DFT results

Mo3MgS4 (P-1, #2), neutral V_Mo center; r2SCAN+rVV10 with the RPA's correction; molybdenum vacancy energy E_vac with the random-phase approximation (RPA) correction: 2.46 eV